rhombohedral LaAlO3 (R-3c), Bi on La's site, with the pure elements as reservoirs by HSE (remark: a hybrid suits this metal reservoir poorly; not checked against measurements) -> formation energy (E$_{F}$ = E$_{g}$/2) 7.03 eV, energetically most favorable charge state, Fermi level halfway between VBM and CBM 0.00 e, ΔE$_{f}$(q = 0) with the Fermi energy at the VBM 7.03 eV, ΔE$_{f}$(q = -1) with the Fermi energy at the VBM 11.99 eV, ΔE$_{f}$(q = -2) with the Fermi energy at the VBM 17.16 eV
Ge$_{4}$Se$_{3}$S (P$\bar{1}$), oxygen substituting for sulfur, ordered compound, μ$_{i}$ set to the pure elements by r²SCAN+rVV10 with HSE06 band edges (remark: not checked against measurements) -> formation energy (E$_{F}$ = E$_{g}$/2) -1.12 eV, energetically most favorable charge state, Fermi level halfway between VBM and CBM 0.00 e
alpha-GeSe (Pnma), Bi on Se's site, with the pure elements as reservoirs by rev-vdW-DF2 with HSE06 band edges (remark: not checked against measurements) -> formation energy (E$_{F}$ = E$_{g}$/2) 1.61 eV, energetically most favorable charge state, Fermi level halfway between VBM and CBM -1 e
Zn2SnO4 (P4122), B on Sn's site, with the pure elements as reservoirs by rev-vdW-DF2 with HSE06 band edges (remark: not checked against measurements) -> formation energy (E$_{F}$ = E$_{g}$/2) 1.00 eV, energetically most favorable charge state, Fermi level halfway between VBM and CBM -1 e
zirconium silicate (I4$_{1}$/amd), rhenium substituting for zirconium, atoms exchanged with reservoirs of the pure elements by HSE (remark: a hybrid suits this metal reservoir poorly; not checked against measurements) -> formation energy (E$_{F}$ = E$_{g}$/2) 9.31 eV, energetically most favorable charge state, Fermi level halfway between VBM and CBM 0.00 e, ΔE$_{f}$(q = +3) with the Fermi energy at the VBM 3.42 eV, ΔE$_{f}$(q = +2) with the Fermi energy at the VBM 4.25 eV, ΔE$_{f}$(q = +1) with the Fermi energy at the VBM 6.25 eV, ΔE$_{f}$(q = 0) with the Fermi energy at the VBM 9.31 eV
luzonite Ga$_{3}$AlAs$_{4}$ (P$\bar{4}$3m), barium substituting for gallium, ordered compound, μ$_{i}$ set to the pure elements by rev-vdW-DF2 with HSE06 band edges (remark: not converged with the cell's size; not checked against measurements) -> formation energy (E$_{F}$ = E$_{g}$/2) 1.42 eV, energetically most favorable charge state, Fermi level halfway between VBM and CBM -1 e
GaAlSb$_{2}$ (P$\bar{4}$m2), chromium substituting for aluminum, ordered compound, μ$_{i}$ set to the pure elements by HSE (remark: a hybrid suits this metal reservoir poorly; not checked against measurements) -> formation energy (E$_{F}$ = E$_{g}$/2) 1.53 eV, energetically most favorable charge state, Fermi level halfway between VBM and CBM -1 e, ΔE$_{f}$(q = +1) with the Fermi energy at the VBM 1.67 eV, ΔE$_{f}$(q = 0) with the Fermi energy at the VBM 1.69 eV, ΔE$_{f}$(q = -1) with the Fermi energy at the VBM 2.08 eV, ΔE$_{f}$(q = -2) with the Fermi energy at the VBM 3.12 eV
BiSbTe$_{3}$ (P2/m), phosphorus substituting for antimony, ordered compound, μ$_{i}$ set to the pure elements by r²SCAN+rVV10 with HSE06 band edges (remark: an unsure finite-size correction; not checked against measurements) -> formation energy (E$_{F}$ = E$_{g}$/2) 1.00 eV, energetically most favorable charge state, Fermi level halfway between VBM and CBM 0.00 e
tellurantimony (antimony telluride), nickel at an interstitial site, atoms exchanged with reservoirs of the pure elements by rev-vdW-DF2 with HSE06 band edges (remark: an unsure finite-size correction; a lower state may be missing; not checked against measurements) -> formation energy (E$_{F}$ = E$_{g}$/2) 0.60 eV, energetically most favorable charge state, Fermi level halfway between VBM and CBM 0.00 e
corundum-type gallium oxide, rhodium substituting for gallium, atoms exchanged with reservoirs of the pure elements by r²SCAN with HSE06 band edges (remark: not checked against measurements) -> formation energy (E$_{F}$ = E$_{g}$/2) 3.20 eV, energetically most favorable charge state, Fermi level halfway between VBM and CBM 0.00 e
Si2CN4 (Aea2), vanadium (V, which isn't a vacancy) on C's site, with the pure elements as reservoirs by r²SCAN with HSE06 band edges (remark: not converged with the cell's size; not checked against measurements) -> formation energy (E$_{F}$ = E$_{g}$/2) 1.28 eV, energetically most favorable charge state, Fermi level halfway between VBM and CBM 0.00 e
Al$_{2}$SbAs (P$\bar{4}$m2), niobium substituting for aluminum, ordered compound, μ$_{i}$ set to the pure elements by r²SCAN+rVV10 with HSE06 band edges (remark: not checked against measurements) -> formation energy (E$_{F}$ = E$_{g}$/2) 2.06 eV, energetically most favorable charge state, Fermi level halfway between VBM and CBM 0.00 e
orthorhombic tantalum(V) nitride, platinum at an interstitial site, atoms exchanged with reservoirs of the pure elements by r²SCAN with HSE06 band edges (remark: a lower state may be missing; not checked against measurements) -> formation energy (E$_{F}$ = E$_{g}$/2) 1.11 eV, energetically most favorable charge state, Fermi level halfway between VBM and CBM 2 e
2H-molybdenum diselenide, iodine substituting for selenium, atoms exchanged with reservoirs of the pure elements by r²SCAN+rVV10 with HSE06 band edges (remark: not checked against measurements) -> formation energy (E$_{F}$ = E$_{g}$/2) 1.69 eV, energetically most favorable charge state, Fermi level halfway between VBM and CBM 1 e